zinc-blende GaP in F-43m, O on P's site next to Te on P's site, charge +1, spin 1/2, about C1 symmetry, nucleus: O with 3 Ga at 1.95 to 2.02 Å, part of the defect, 2.93 Å from the atom with the most spin | hybrid DFT (HSE06) (remark: this charge is never the stable one) | principal ¹⁷O hyperfine value (smallest in size): -174 MHz | principal ¹⁷O hyperfine value (middle in size): -174 MHz | principal ¹⁷O hyperfine value (largest in size): -194 MHz | core-polarization part of the isotropic ¹⁷O hyperfine coupling: 0.92 MHz
polar Pca2₁ phase of Hf₀.₂₅Zr₀.₇₅O₂ with 3.12 cat.% Si, stress-free, single Zr₂₄Hf₇SiO₆₄ special quasirandom structure, collective polarization reversal through the nonpolar tetragonal intermediate | DFT (PBEsol) (remark: not checked against measurements) | switching barrier: 19.9 meV per formula unit | energy of the reversed state relative to the start, with the dopants left in place: -0.3 meV per formula unit | spontaneous polarization (half the charge switched along c): 49.0 μC/cm²